Calculated properties

## amorphous In53Ga37Zn10 oxide
r2SCAN with HSE06's shift results
remark: a learned potential made the glass
refractive index at a wavelength of 633 nm: 2.051

## a-ITZO (In:Sn:Zn = 34:34:32)
r2SCAN with HSE06's shift results
remark: a learned potential made the glass
refractive index at a wavelength of 633 nm: 2.111

## amorphous Zn53Sn25Ga15In7 oxide
r2SCAN with HSE06's shift results
remark: a learned potential made the glass
refractive index at a wavelength of 633 nm: 2.054

## amorphous tin zinc hafnium germanium oxide (Zn/(Sn+Zn+Hf+Ge) = 0.14, Hf/(Sn+Zn+Hf+Ge) = 0.12, Ge/(Sn+Zn+Hf+Ge) = 0.06)
r2SCAN with HSE06's shift results
remark: a learned potential made the glass
refractive index at a wavelength of 633 nm: 2.055

## amorphous tin indium hafnium gallium oxide (In/(Sn+In+Hf+Ga) = 0.27, Hf/(Sn+In+Hf+Ga) = 0.16, Ga/(Sn+In+Hf+Ga) = 0.11)
r2SCAN with HSE06's shift results
remark: a learned potential made the glass
refractive index at a wavelength of 633 nm: 2.048

## amorphous Sn52Zn48 oxide
r2SCAN with HSE06's shift results
remark: a learned potential made the glass
refractive index at a wavelength of 633 nm: 2.058

## a-Si:H (25 at.% H, density 1.991 g/cm³)
r2SCAN with HSE06's shift results
remark: a learned potential made the glass; this method failed a lab check: refractive index
refractive index at a wavelength of 633 nm: 3.591

## a-ITZO (Sn:In:Zn = 70:20:10)
r2SCAN with HSE06's shift results
remark: a learned potential made the glass
refractive index at a wavelength of 633 nm: 2.097